DFT results

Hg3 Se1 Te3 Zn1 (Pmm2, #25), +2.4% biaxial strain in the (001) plane by r2SCAN → longest center-to-vertex distance in the Zn coordination polyhedron 2.698 Å, out-of-plane strain ε⊥ for the (001) orientation -3.361 %
O4 Sn3 Zn1 (Amm2, #38), -2% biaxial strain in the (001) plane by HSE06+D3 → longest center-to-vertex distance in the Zn coordination polyhedron 2.013 Å, out-of-plane strain ε⊥ for the (001) orientation 0.756 %
Mg1 O2 Zn1 (Cmmm, #65), at 4.5 GPa by r2SCAN → longest center-to-vertex distance in the Zn coordination polyhedron 1.993 Å, ΔV/V0 -3.324 %
Be1 Se1 Te1 Zn1 (Pmm2, #25), +1.5% uniaxial strain along [001] by r2SCAN → longest center-to-vertex distance in the Zn coordination polyhedron 2.602 Å, average Poisson strain -0.486 %
Cd1 Hg1 S1 Se3 Zn2 (Cm, #8), +1.5% biaxial strain in the (001) plane by HSE06 → longest center-to-vertex distance in the Zn coordination polyhedron 2.497 Å, out-of-plane strain ε⊥ for the (001) orientation -1.629 %
CdMgZnSSe2 (Cc), +1.5% uniaxial strain along [010] by r2SCAN → longest center-to-vertex distance in the Zn coordination polyhedron 2.476 Å, average Poisson strain -0.512 %
Cu2ZnSiS4 (Pmn21), +1.5% uniaxial strain along [001] by r2SCAN → longest center-to-vertex distance in the Zn coordination polyhedron 2.368 Å, average Poisson strain -0.362 %
Mg2 Se4 Te1 Zn3 (Imm2, #44) by r2SCAN → longest center-to-vertex distance in the Zn coordination polyhedron 2.611 Å